Relaxed structures from a DFT study of interstitial O at the Si core of the Frank partial of vacancy type in SiC (P63mc)

They can include metastable forms and reference structures, such as a clean host or a free molecule. Learned potentials proposed many of the starting structures, and made any amorphous part.

The defect in the perfect supercell (C384OSi384), relaxed in r2SCAN:
769
Lattice="15.992 -20.1532 0 15.992 20.1532 0 0 0 12.3107" pbc="T T T"
C 16.012 -17.81 0.036
Si 17.83 -17.517 0.013
C 17.797 -15.648 0.004
C 10.659 -13.218 0
C 15.992 -13.186 -0.001
C 21.321 -13.223 0
Si 19.547 -12.578 0.001
C 8.883 -10.698 0
C 14.213 -10.679 0
C 19.547 -10.687 0
Si 10.657 -10.067 0
Si 15.992 -10.06 0
Si 21.324 -10.071 0
C 10.659 -8.181 0
C 15.992 -8.174 0
C 21.324 -8.183 0
Si 7.109 -7.561 0
Si 23.101 -7.557 0
Si 12.437 -7.549 0
Si 17.77 -7.547 0
C 7.11 -5.667 0
C 12.437 -5.656 0
C 17.769 -5.655 0
C 23.101 -5.662 0
Si 5.334 -5.05 -0.001
Si 10.66 -5.036 0
Si 15.992 -5.032 0
Si 21.325 -5.036 0
Si 26.654 -5.048 0
C 5.332 -3.159 -0.001
C 26.655 -3.158 0
C 10.66 -3.148 0
C 15.992 -3.145 0
C 21.325 -3.148 0
Si 8.883 -2.519 0
Si 14.215 -2.516 0
Si 19.548 -2.517 0
Si 24.88 -2.521 0
C 30.137 -0.791 0.009
C 8.882 -0.625 0
C 14.215 -0.623 0
C 19.549 -0.623 0
C 24.883 -0.625 0.001
Si 5.327 -0.004 -0.001
Si 10.659 -0.001 0
Si 15.993 -0.001 0
Si 21.326 -0.001 0
Si 26.663 -0.003 0
C 5.326 1.887 0.002
C 10.659 1.887 0
C 15.992 1.887 0
C 21.326 1.887 0
C 26.664 1.89 0.003
Si 7.104 2.518 0
Si 12.437 2.517 0
Si 17.77 2.517 0
Si 23.104 2.518 0.001
C 7.104 4.413 0.001
C 12.436 4.41 0
C 17.77 4.41 0
C 23.102 4.413 0
C 28.438 4.433 -0.001
Si 5.328 5.04 0.001
Si 10.659 5.034 0
Si 15.992 5.032 0
Si 21.325 5.034 0
Si 26.657 5.045 0
C 10.659 6.921 0
C 15.992 6.919 0
C 21.324 6.922 0
Si 14.214 7.548 0
Si 8.882 7.554 0
Si 19.547 7.55 0
Si 24.875 7.56 0
C 8.882 9.448 0
C 14.214 9.441 0
C 19.547 9.443 0
Si 10.659 10.067 0
Si 15.992 10.061 0
Si 21.324 10.068 0
C 15.992 11.947 -0.001
C 10.659 11.955 0
C 21.326 11.954 0.001
Si 12.435 12.577 0
Si 17.77 12.575 0
C 12.435 14.468 0
C 17.773 14.466 -0.001
Si 15.992 15.077 -0.001
Si 14.159 17.522 0.002
Si 13.317 -15.077 1.543
Si 18.668 -15.074 1.549
C 13.319 -13.196 1.539
C 18.663 -13.195 1.548
Si 11.544 -12.58 1.539
Si 16.882 -12.569 1.542
C 11.546 -10.688 1.538
C 16.881 -10.679 1.54
C 22.21 -10.698 1.539
Si 7.996 -10.078 1.539
Si 13.324 -10.064 1.54
Si 18.659 -10.064 1.54
C 7.996 -8.189 1.539
C 13.325 -8.177 1.539
C 18.658 -8.177 1.539
C 23.988 -8.19 1.539
Si 9.772 -7.554 1.54
Si 20.436 -7.551 1.539
Si 25.765 -7.564 1.539
Si 15.103 -7.547 1.539
C 9.772 -5.66 1.539
C 15.103 -5.654 1.539
C 20.436 -5.658 1.539
C 25.765 -5.669 1.539
Si 7.996 -5.04 1.539
Si 13.326 -5.033 1.539
Si 18.659 -5.033 1.539
Si 23.99 -5.04 1.539
C 2.673 -3.177 1.539
C 7.995 -3.151 1.539
C 23.99 -3.151 1.539
C 13.326 -3.146 1.539
C 18.659 -3.146 1.539
Si 6.218 -2.522 1.538
Si 11.549 -2.517 1.539
Si 16.882 -2.516 1.539
Si 22.214 -2.518 1.539
Si 27.539 -2.532 1.543
C 0.89 -0.677 1.544
C 6.216 -0.627 1.538
C 11.548 -0.624 1.539
C 16.882 -0.623 1.539
C 22.215 -0.624 1.539
C 27.546 -0.632 1.542
Si 2.658 -0.002 1.524
Si 7.993 -0.002 1.539
Si 13.326 -0.001 1.539
Si 18.66 -0.001 1.539
Si 23.993 -0.002 1.539
Si 29.332 -0.028 1.532
C 2.665 1.896 1.539
C 7.993 1.887 1.539
C 13.326 1.887 1.539
C 18.659 1.887 1.539
C 23.993 1.887 1.539
C 29.343 1.882 1.528
Si 4.445 2.521 1.546
Si 9.77 2.517 1.539
Si 15.103 2.516 1.539
Si 20.437 2.517 1.539
Si 25.771 2.519 1.538
C 4.442 4.42 1.543
C 9.77 4.411 1.539
C 15.103 4.41 1.539
C 20.436 4.411 1.539
C 25.768 4.415 1.538
Si 7.994 5.036 1.539
Si 13.325 5.032 1.539
Si 18.659 5.032 1.539
Si 23.991 5.037 1.539
C 7.994 6.925 1.539
C 13.325 6.919 1.539
C 18.658 6.92 1.539
C 23.989 6.926 1.539
Si 16.881 7.548 1.539
Si 6.218 7.56 1.54
Si 11.548 7.55 1.539
Si 22.212 7.553 1.539
C 11.548 9.444 1.539
C 16.881 9.441 1.539
C 22.212 9.447 1.54
Si 7.995 10.074 1.539
Si 13.325 10.063 1.539
Si 18.659 10.064 1.539
C 13.325 11.95 1.54
C 18.659 11.952 1.54
Si 15.103 12.574 1.54
Si 20.437 12.584 1.538
C 15.102 14.465 1.541
C 20.438 14.478 1.538
Si 18.662 15.09 1.538
Si 15.083 -17.518 1.6
C 15.094 -15.649 1.564
C 29.303 -3.207 1.56
Si 13.318 15.074 1.55
Si 16.891 17.573 1.559
C 15.991 -18.257 3.081
Si 17.768 -17.621 3.079
C 17.767 -15.721 3.076
Si 15.995 -15.073 3.091
C 10.662 -13.223 3.077
C 15.997 -13.193 3.086
C 21.323 -13.222 3.08
Si 14.214 -12.577 3.079
Si 19.549 -12.578 3.084
C 8.884 -10.7 3.078
C 14.215 -10.685 3.078
C 19.548 -10.686 3.081
Si 10.66 -10.071 3.079
Si 15.992 -10.062 3.079
Si 21.324 -10.071 3.079
C 10.66 -8.183 3.079
C 15.992 -8.176 3.078
C 21.324 -8.183 3.078
Si 7.107 -7.56 3.078
Si 23.101 -7.556 3.078
Si 12.437 -7.55 3.078
Si 17.769 -7.548 3.078
C 7.107 -5.664 3.078
C 12.437 -5.657 3.078
C 17.769 -5.655 3.078
C 23.101 -5.662 3.078
Si 5.33 -5.044 3.077
Si 10.66 -5.036 3.078
Si 15.992 -5.032 3.078
Si 21.324 -5.036 3.078
Si 26.652 -5.048 3.08
C 5.329 -3.154 3.077
C 26.651 -3.158 3.081
C 10.66 -3.148 3.078
C 15.992 -3.145 3.078
C 21.325 -3.148 3.078
Si 3.553 -2.524 3.077
Si 8.883 -2.519 3.078
Si 14.215 -2.516 3.078
Si 19.548 -2.517 3.078
Si 24.877 -2.521 3.079
C 3.545 -0.624 3.07
C 8.882 -0.625 3.078
C 14.215 -0.623 3.078
C 19.549 -0.623 3.078
C 24.88 -0.626 3.079
C 30.206 -0.641 3.079
Si 5.325 -0.001 3.076
Si 10.659 -0.001 3.078
Si 15.993 -0.001 3.078
Si 21.326 -0.001 3.078
Si 26.657 -0.004 3.078
Si 31.973 -0.003 3.066
C 5.331 1.888 3.081
C 10.659 1.887 3.078
C 15.992 1.887 3.078
C 21.326 1.887 3.078
C 26.66 1.886 3.077
Si 7.107 2.519 3.08
Si 12.437 2.517 3.078
Si 17.77 2.516 3.078
Si 23.104 2.518 3.078
Si 28.437 2.515 3.074
C 7.106 4.414 3.079
C 12.436 4.41 3.078
C 17.769 4.41 3.078
C 23.102 4.412 3.078
C 28.432 4.416 3.075
Si 5.331 5.042 3.081
Si 10.659 5.034 3.078
Si 15.992 5.032 3.078
Si 21.325 5.034 3.078
Si 26.655 5.039 3.078
C 10.659 6.922 3.078
C 15.992 6.919 3.078
C 21.324 6.922 3.078
Si 14.215 7.548 3.078
Si 8.883 7.554 3.078
Si 19.547 7.551 3.078
Si 24.877 7.558 3.078
C 8.882 9.448 3.078
C 14.215 9.442 3.078
C 19.547 9.444 3.078
Si 10.659 10.068 3.078
Si 15.992 10.063 3.078
Si 21.324 10.07 3.078
C 15.993 11.95 3.079
C 10.658 11.955 3.079
C 21.324 11.958 3.078
Si 12.435 12.577 3.082
Si 17.77 12.581 3.078
C 12.432 14.466 3.087
C 17.769 14.475 3.078
Si 15.989 15.089 3.081
C 15.987 16.976 3.084
Si 14.212 17.612 3.078
Si 15.108 -17.631 4.627
C 15.107 -15.731 4.617
Si 13.328 -15.111 4.616
Si 18.658 -15.106 4.619
C 13.328 -13.22 4.616
C 18.659 -13.215 4.619
Si 11.55 -12.591 4.616
Si 16.885 -12.575 4.621
C 11.55 -10.696 4.616
C 16.883 -10.683 4.619
C 22.211 -10.699 4.617
Si 7.996 -10.078 4.617
Si 13.326 -10.067 4.617
Si 18.659 -10.064 4.619
C 7.996 -8.189 4.616
C 13.325 -8.18 4.617
C 18.658 -8.178 4.617
C 23.987 -8.19 4.617
Si 9.772 -7.555 4.617
Si 20.435 -7.551 4.617
Si 25.764 -7.563 4.617
Si 15.102 -7.547 4.617
C 9.772 -5.66 4.617
C 15.103 -5.654 4.616
C 20.435 -5.658 4.617
C 25.763 -5.668 4.618
Si 7.995 -5.039 4.616
Si 13.326 -5.033 4.617
Si 18.658 -5.033 4.617
Si 23.988 -5.04 4.617
C 2.663 -3.155 4.615
C 7.994 -3.15 4.616
C 23.989 -3.151 4.618
C 29.317 -3.162 4.619
C 13.326 -3.146 4.616
C 18.659 -3.146 4.617
Si 6.217 -2.521 4.616
Si 11.549 -2.517 4.616
Si 16.881 -2.516 4.617
Si 22.213 -2.518 4.617
Si 27.542 -2.525 4.618
C 0.882 -0.625 4.608
C 6.214 -0.626 4.616
C 11.548 -0.623 4.617
C 16.882 -0.623 4.617
C 22.215 -0.624 4.617
C 27.544 -0.629 4.618
Si 2.659 0.001 4.613
Si 7.992 -0.001 4.617
Si 13.326 -0.001 4.617
Si 18.66 -0.001 4.617
Si 23.992 -0.002 4.617
Si 29.32 -0.005 4.619
C 2.663 1.892 4.617
C 7.994 1.887 4.618
C 13.325 1.887 4.617
C 18.659 1.887 4.617
C 23.993 1.887 4.617
C 29.323 1.887 4.618
Si 4.44 2.521 4.619
Si 9.771 2.517 4.617
Si 15.103 2.516 4.617
Si 20.437 2.517 4.617
Si 25.771 2.518 4.617
C 4.441 4.417 4.618
C 9.771 4.411 4.617
C 15.103 4.41 4.617
C 20.436 4.411 4.616
C 25.767 4.414 4.616
Si 7.995 5.036 4.618
Si 13.325 5.032 4.617
Si 18.659 5.032 4.616
Si 23.99 5.036 4.617
C 7.995 6.925 4.617
C 13.325 6.919 4.617
C 18.658 6.92 4.616
C 23.989 6.925 4.617
Si 16.881 7.548 4.616
Si 6.22 7.56 4.618
Si 11.549 7.551 4.617
Si 22.212 7.554 4.617
C 11.549 9.444 4.617
C 16.882 9.441 4.616
C 22.212 9.448 4.616
Si 7.996 10.075 4.617
Si 13.326 10.064 4.617
Si 18.658 10.067 4.616
C 13.326 11.95 4.618
C 18.659 11.955 4.616
Si 15.102 12.58 4.617
Si 20.434 12.589 4.616
C 15.101 14.474 4.617
C 20.433 14.485 4.616
Si 13.324 15.1 4.618
Si 18.656 15.107 4.615
Si 16.878 17.628 4.616
C 15.994 -18.264 6.163
Si 17.769 -17.63 6.161
C 17.77 -15.733 6.157
Si 15.994 -15.105 6.155
C 10.663 -13.224 6.155
C 15.995 -13.214 6.154
C 21.323 -13.224 6.156
Si 14.216 -12.586 6.155
Si 19.548 -12.587 6.156
C 8.885 -10.701 6.155
C 14.216 -10.691 6.155
C 19.547 -10.692 6.155
Si 10.661 -10.073 6.155
Si 15.992 -10.062 6.154
Si 21.324 -10.073 6.156
C 10.661 -8.185 6.155
C 15.991 -8.176 6.155
C 21.323 -8.184 6.156
Si 7.107 -7.559 6.155
Si 12.437 -7.55 6.155
Si 23.1 -7.557 6.156
Si 17.769 -7.547 6.155
C 7.106 -5.664 6.155
C 12.437 -5.657 6.155
C 17.769 -5.655 6.155
C 23.099 -5.663 6.156
Si 5.329 -5.042 6.155
Si 10.66 -5.036 6.155
Si 15.992 -5.032 6.155
Si 21.324 -5.036 6.156
Si 26.652 -5.045 6.156
C 5.328 -3.153 6.154
C 26.654 -3.155 6.156
C 10.66 -3.148 6.155
C 15.992 -3.145 6.155
C 21.324 -3.148 6.156
Si 3.551 -2.522 6.154
Si 8.883 -2.519 6.155
Si 14.215 -2.516 6.155
Si 19.547 -2.517 6.155
Si 24.878 -2.521 6.156
C 3.548 -0.625 6.154
C 8.881 -0.625 6.155
C 14.215 -0.623 6.155
C 19.548 -0.623 6.156
C 24.881 -0.626 6.156
C 30.207 -0.629 6.159
Si -0.001 -0.002 6.156
Si 5.325 -0.001 6.156
Si 10.659 -0.001 6.155
Si 15.993 -0.001 6.155
Si 21.326 -0.001 6.156
Si 26.658 -0.003 6.158
C 5.327 1.888 6.158
C 10.659 1.887 6.156
C 15.992 1.887 6.155
C 21.326 1.887 6.155
C 26.659 1.887 6.157
Si 7.104 2.519 6.157
Si 12.437 2.517 6.156
Si 17.77 2.516 6.155
Si 23.104 2.518 6.156
Si 28.436 2.519 6.16
C 7.105 4.413 6.156
C 12.437 4.41 6.156
C 17.77 4.41 6.155
C 23.101 4.412 6.155
C 28.433 4.416 6.154
Si 5.329 5.04 6.157
Si 10.66 5.034 6.156
Si 15.992 5.032 6.155
Si 21.324 5.034 6.155
Si 26.655 5.039 6.155
C 10.66 6.921 6.156
C 15.992 6.919 6.155
C 21.324 6.922 6.155
Si 14.215 7.548 6.155
Si 8.884 7.555 6.156
Si 19.547 7.551 6.155
Si 24.878 7.557 6.155
C 8.884 9.449 6.156
C 14.216 9.441 6.155
C 19.547 9.444 6.154
Si 10.661 10.069 6.155
Si 15.993 10.063 6.154
Si 21.323 10.071 6.154
C 15.993 11.95 6.153
C 10.66 11.957 6.155
C 21.323 11.96 6.154
Si 12.437 12.584 6.155
Si 17.769 12.585 6.154
C 12.435 14.479 6.155
C 17.768 14.481 6.154
Si 15.99 15.102 6.153
C 15.99 16.994 6.151
Si 14.214 17.627 6.156
Si 15.112 -17.628 7.704
C 15.106 -15.727 7.689
Si 13.327 -15.108 7.693
Si 18.657 -15.106 7.696
C 13.328 -13.217 7.694
C 18.659 -13.215 7.693
Si 11.55 -12.59 7.694
Si 16.885 -12.572 7.688
C 11.549 -10.695 7.694
C 16.884 -10.681 7.69
C 22.211 -10.699 7.694
Si 7.996 -10.078 7.693
Si 13.326 -10.067 7.692
Si 18.66 -10.063 7.692
C 7.996 -8.189 7.693
C 13.325 -8.179 7.693
C 18.658 -8.177 7.694
C 23.987 -8.19 7.694
Si 9.772 -7.554 7.693
Si 20.435 -7.551 7.694
Si 25.764 -7.563 7.694
Si 15.102 -7.547 7.694
C 9.772 -5.66 7.693
C 15.103 -5.654 7.694
C 20.435 -5.658 7.695
C 25.763 -5.668 7.693
Si 7.995 -5.04 7.693
Si 13.325 -5.033 7.694
Si 18.658 -5.033 7.694
Si 23.988 -5.04 7.694
C 2.664 -3.159 7.693
C 7.995 -3.151 7.693
C 23.989 -3.151 7.694
C 29.318 -3.162 7.693
C 13.326 -3.146 7.694
C 18.659 -3.146 7.694
Si 6.218 -2.522 7.693
Si 11.549 -2.517 7.694
Si 16.881 -2.516 7.694
Si 22.213 -2.518 7.694
Si 27.543 -2.524 7.695
C 0.882 -0.628 7.695
C 6.216 -0.626 7.694
C 11.548 -0.624 7.694
C 16.882 -0.623 7.694
C 22.214 -0.624 7.695
C 27.547 -0.628 7.697
Si 2.66 -0.002 7.698
Si 7.992 -0.002 7.694
Si 13.326 -0.001 7.694
Si 18.66 -0.001 7.694
Si 23.992 -0.001 7.695
Si 29.325 -0.002 7.703
C 2.662 1.891 7.702
C 7.992 1.887 7.696
C 13.326 1.887 7.695
C 18.659 1.887 7.694
C 23.992 1.887 7.695
C 29.325 1.89 7.702
Si 4.438 2.52 7.697
Si 9.77 2.517 7.695
Si 15.103 2.516 7.694
Si 20.437 2.517 7.695
Si 25.77 2.519 7.696
C 4.44 4.417 7.695
C 9.771 4.411 7.695
C 15.103 4.41 7.694
C 20.436 4.411 7.694
C 25.765 4.415 7.693
Si 7.994 5.036 7.695
Si 13.325 5.032 7.694
Si 18.659 5.032 7.694
Si 23.989 5.037 7.693
C 7.995 6.925 7.695
C 13.325 6.919 7.694
C 18.658 6.92 7.694
C 23.989 6.925 7.693
Si 16.881 7.548 7.694
Si 6.219 7.559 7.695
Si 11.548 7.55 7.694
Si 22.212 7.554 7.693
C 11.548 9.444 7.694
C 16.882 9.441 7.693
C 22.212 9.448 7.692
Si 7.996 10.074 7.694
Si 13.326 10.062 7.693
Si 18.659 10.065 7.692
C 13.325 11.948 7.692
C 18.659 11.953 7.691
Si 15.101 12.576 7.689
Si 20.435 12.588 7.693
C 15.098 14.465 7.684
C 20.434 14.483 7.693
Si 13.325 15.1 7.691
Si 18.657 15.104 7.693
Si 16.877 17.623 7.69
Si 17.761 -17.62 9.242
C 17.765 -15.719 9.239
Si 15.99 -15.065 9.214
C 10.659 -13.22 9.232
C 15.998 -13.186 9.221
C 21.322 -13.223 9.233
Si 14.214 -12.574 9.23
Si 19.549 -12.579 9.228
C 8.883 -10.699 9.232
C 14.214 -10.683 9.231
C 19.547 -10.687 9.23
Si 10.659 -10.07 9.231
Si 15.992 -10.062 9.23
Si 21.324 -10.071 9.232
C 10.66 -8.182 9.231
C 15.992 -8.175 9.232
C 21.324 -8.183 9.233
Si 7.108 -7.561 9.232
Si 23.1 -7.556 9.233
Si 12.437 -7.55 9.232
Si 17.769 -7.547 9.233
C 7.109 -5.666 9.232
C 12.437 -5.656 9.232
C 17.769 -5.655 9.233
C 23.101 -5.662 9.233
Si 5.333 -5.047 9.232
Si 10.66 -5.036 9.232
Si 15.992 -5.032 9.233
Si 21.324 -5.036 9.233
Si 26.653 -5.047 9.231
C 5.333 -3.157 9.231
C 26.652 -3.157 9.231
C 10.66 -3.148 9.233
C 15.992 -3.145 9.233
C 21.325 -3.148 9.233
Si 3.557 -2.532 9.231
Si 8.883 -2.519 9.232
Si 14.215 -2.516 9.233
Si 19.548 -2.517 9.233
Si 24.878 -2.521 9.232
C 3.553 -0.631 9.236
C 8.882 -0.625 9.233
C 14.215 -0.623 9.233
C 19.549 -0.623 9.233
C 24.881 -0.626 9.233
C 30.213 -0.639 9.243
Si 5.327 -0.004 9.233
Si 10.659 -0.001 9.233
Si 15.993 -0.001 9.233
Si 21.326 -0.001 9.234
Si 26.659 -0.002 9.236
C 5.325 1.886 9.236
C 10.659 1.887 9.233
C 15.992 1.887 9.233
C 21.326 1.887 9.234
C 26.659 1.888 9.236
Si 7.103 2.518 9.235
Si 12.436 2.516 9.233
Si 17.77 2.516 9.233
Si 23.104 2.518 9.234
Si 28.435 2.525 9.243
C 7.105 4.413 9.233
C 12.436 4.41 9.233
C 17.77 4.41 9.233
C 23.102 4.413 9.233
C 28.426 4.424 9.23
Si 5.329 5.04 9.233
Si 10.659 5.034 9.233
Si 15.992 5.032 9.233
Si 21.325 5.034 9.233
Si 26.651 5.042 9.231
C 10.659 6.921 9.233
C 15.992 6.919 9.233
C 21.324 6.922 9.232
Si 14.215 7.548 9.233
Si 8.883 7.554 9.233
Si 19.547 7.55 9.232
Si 24.875 7.559 9.232
C 8.882 9.448 9.233
C 14.215 9.441 9.232
C 19.547 9.444 9.232
Si 10.659 10.068 9.233
Si 15.992 10.062 9.232
Si 21.324 10.068 9.231
C 15.992 11.948 9.23
C 10.658 11.954 9.232
C 21.325 11.956 9.23
Si 12.435 12.577 9.228
Si 17.77 12.577 9.23
C 12.433 14.466 9.224
C 17.77 14.468 9.229
Si 15.987 15.075 9.22
C 15.983 16.949 9.209
Si 14.216 17.611 9.235
C 15.994 -18.248 9.254
Si 15.996 20.141 9.253
C 15.077 -15.624 10.726
C 0.931 -0.792 10.713
Si 16.909 17.521 10.723
Si 15.091 -17.498 10.751
Si 13.311 -15.067 10.76
Si 18.666 -15.076 10.765
C 13.313 -13.188 10.77
C 18.662 -13.196 10.766
Si 11.541 -12.576 10.771
Si 16.882 -12.568 10.767
C 11.544 -10.685 10.771
C 16.881 -10.678 10.77
C 22.21 -10.698 10.772
Si 7.995 -10.078 10.771
Si 13.323 -10.063 10.771
Si 18.659 -10.063 10.771
C 7.996 -8.189 10.771
C 13.325 -8.177 10.771
C 18.658 -8.177 10.771
C 23.988 -8.19 10.772
Si 9.772 -7.554 10.771
Si 20.436 -7.551 10.772
Si 25.765 -7.564 10.771
Si 15.103 -7.547 10.771
C 9.773 -5.66 10.771
C 15.103 -5.654 10.772
C 20.436 -5.658 10.772
C 25.765 -5.669 10.771
Si 7.996 -5.04 10.771
Si 13.326 -5.033 10.771
Si 18.659 -5.033 10.772
Si 23.99 -5.04 10.772
C 2.691 -3.207 10.767
C 7.995 -3.152 10.771
C 23.99 -3.151 10.772
C 29.303 -3.204 10.753
C 13.326 -3.146 10.772
C 18.659 -3.146 10.772
Si 6.218 -2.523 10.771
Si 11.549 -2.517 10.772
Si 16.881 -2.516 10.772
Si 22.214 -2.518 10.772
Si 27.541 -2.529 10.769
C 6.217 -0.628 10.772
C 11.548 -0.624 10.772
C 16.882 -0.623 10.772
C 22.215 -0.624 10.772
C 27.55 -0.628 10.77
Si 2.651 -0.028 10.778
Si 7.993 -0.002 10.772
Si 13.326 -0.001 10.772
Si 18.66 -0.001 10.772
Si 23.994 -0.001 10.773
Si 29.336 -0.012 10.787
C 2.642 1.883 10.787
C 7.992 1.886 10.773
C 13.326 1.887 10.772
C 18.659 1.887 10.772
C 23.993 1.888 10.773
C 29.336 1.904 10.784
Si 4.433 2.515 10.773
Si 9.77 2.517 10.772
Si 15.103 2.516 10.772
Si 20.437 2.517 10.772
Si 25.771 2.52 10.775
C 4.438 4.416 10.771
C 9.77 4.411 10.772
C 15.103 4.41 10.772
C 20.436 4.411 10.772
C 25.768 4.416 10.773
Si 7.993 5.036 10.772
Si 13.325 5.032 10.772
Si 18.659 5.032 10.772
Si 23.991 5.037 10.772
C 7.994 6.925 10.772
C 13.325 6.919 10.772
C 18.658 6.92 10.771
C 23.989 6.926 10.771
Si 16.881 7.548 10.771
Si 6.218 7.56 10.772
Si 11.548 7.55 10.772
Si 22.212 7.553 10.771
C 11.548 9.444 10.772
C 16.881 9.441 10.771
C 22.212 9.448 10.771
Si 7.995 10.074 10.772
Si 13.325 10.063 10.771
Si 18.659 10.063 10.771
C 13.324 11.949 10.77
C 18.66 11.95 10.77
Si 15.103 12.573 10.77
Si 20.44 12.579 10.771
C 15.102 14.464 10.768
C 20.446 14.467 10.771
Si 13.319 15.075 10.761
Si 18.672 15.074 10.769
O 15.734 -19.092 11.851
Si 15.985 -15.067 12.299
Si 14.21 -12.569 12.309
Si 3.554 -2.54 12.307
C 3.552 -0.64 12.309
Si 28.443 2.533 12.309
C 15.989 16.968 12.305
Si 15.968 19.692 12.268
